[TASK] Ba2TiTaO6 (space group Fm-3m): density of states within about 0.2 eV of the Fermi level = 0.240 states/eV per atom
[r2SCAN+D3(BJ)] orthorhombic InCu2Y2 (space group Immm): density of states within about 0.2 eV of the Fermi level = 0.732 states/eV per atom
[HSE06] tetragonal Li2NaN (space group I-4m2): calculated smallest direct gap = 1.114 eV
[r²SCAN] tetragonal Na2MgSiSe4 (space group I-42m): energy of formation = -1.0 eV/atom
[MS-B86bl] rhombohedral OsFrF6 (space group R-3m): energy of formation = -2.0 eV/atom
[r²SCAN] orthorhombic K5H4F (space group Immm): hole mass (harmonic mean over directions) = 1.800 m_e
[PBEsol] rhombohedral ordered MgSe0.5Te0.5 (space group R-3m), uniaxial [1-100] strain of -0.5%: volume = 23 Å³/atom
[PBEsol] hexagonal SnMo4PN2 (space group P-6m2): density of states within about 0.2 eV of the Fermi level = 0.458 states/eV per atom, shear modulus (Hill average) = 65.20 GPa, Young's modulus (Hill average) = 176.7 GPa, elastic constant C11 = 314.3 GPa, elastic constant C12 = 226.6 GPa, elastic constant C13 = 113.3 GPa
[HISS] orthorhombic Ni4PdCo (space group Cmmm), (001) plane strained biaxially by +0.75% (remark: doubtful: it relaxed to a cell whose proportions differ from the given one's by over 8%): calculated band gap = 0.0 eV
[PET-OMat-S (machine-learned potential)] In2Ga3AsBi4 (space group Imm2): energy of formation = 0.0 eV/atom
[r²SCAN] CsKRb2Mg4Sb4 (space group I4mm): static permittivity = 11
[SOGGA] LaGa3 (space group Pmmn): calculated band gap = 0.0 eV